[DD-r2SCANH with spin-orbit coupling] Cd1 P1 Se1 Y1 (P3m1, #156): calculated E_gap = 1.98 eV
[r2SCAN meta-GGA] Ge2 Li12 S5(0001) slab (R-3m, #166): specific surface energy = 0.39 J/m2
[r2SCAN+rVV10] Sr2CO4 (Pnma): magnetic moment = 0.00 Bohr magnetons per atom
[DFT (PBEsol)] N7 Sc2 Ti6(100) slab (Fm-3m, #225): specific surface energy = 1.62 J/m2
[DFT-LDA] Ba1 S1 Sb1 Th1 (P4/nmm, #129): E_form = -1.53 eV/atom
[HSE06+D3] Cu1 F20 In4 Sb1 (P-1, #2): calculated minimum direct energy gap = 2.75 eV, calculated Eg (with SOC) = 2.75 eV, crystal density = 4.46 g/cm^3, energy relative to the most stable decomposition products = 20 meV/atom
[r2SCAN meta-GGA] Be3 N10 Si5 Zn2 (I-4, #82): incompressibility = 227 GPa
[r2SCAN meta-GGA] Au10 Ba7 Mg2 (Immm, #71): incompressibility = 40 GPa